1. hydroxylated (1̄11) face of monoclinic-phase HfO₂ bearing 2.3 terminal and 2.3 bridging OH groups per square nanometer, S atom (bonded to H and C, and to Hf of the surface; donating an H bond to O) of intact adsorbed BuSH, coverage = 0.76/nm2: r²SCAN ΔSCF on r²SCAN+rVV10 geometries (remark: not checked against measurements) core-level S 2p3/2 binding-energy shift (relative to S bonded to H and C in gaseous BuSH) -0.81 eV, initial-state part of the S 2p3/2 shift (relative to S bonded to H and C in gaseous BuSH) 0.75 eV, final-state (screening) part of the S 2p3/2 shift (relative to S bonded to H and C in gaseous BuSH) -1.56 eV